At the r2SCAN+rVV10 level, RbCr₅Te₈ (C2/m, monoclinic) shows a C44 of 24.5 GPa, a C55 of 22.2 GPa, a C66 of 22.4 GPa, a C15 of 3.5 GPa, a C25 of 4.2 GPa and a C35 of 6.8 GPa. According to r²SCAN, Mn₂Cu₃Au₄ (C2/m, monoclinic) has a C46 of 0.4 GPa. According to r²SCAN, Zr3Ru2Pt (P4/mmm) has a C11 of 288 GPa, a C12 of 117 GPa, a C13 of 156 GPa, a C33 of 239 GPa, a C44 of 55.6 GPa and a C66 of 51.3 GPa. According to r2SCAN+U, CuV6O15 (P1) has a C24 of -1.6 GPa, a C25 of 3.6 GPa, a C26 of -6.8 GPa, a C34 of -7.5 GPa, a C35 of 2.3 GPa and a C36 of 0.5 GPa.